DFT results

monoclinic BiYNa$_{2}$Se$_{4}$ in P2/m, monoclinic, at the lattice parameters of Na$_{2}$AcBiSe$_{4}$ by r²SCAN (remark: without LO-TO splitting) -> top optical phonon 184 cm-1
orthorhombic NiSc$_{2}$As in Amm2, orthorhombic, -1% isotropic strain within the (001) plane by PET-OMat-S (machine-learned potential) (remark: without LO-TO splitting) -> top optical phonon 261 cm-1
tetragonal Al$_{3}$As$_{2}$Sb in I$\bar{4}$m2, tetragonal, +0.75% isotropic strain within the (110) plane by GGA-PBEsol (remark: without LO-TO splitting) -> top optical phonon 364 cm-1
trigonal TlGeP in P3m1, trigonal, at the lattice parameters of AlGeP by HSE (remark: without LO-TO splitting) -> top optical phonon 456 cm-1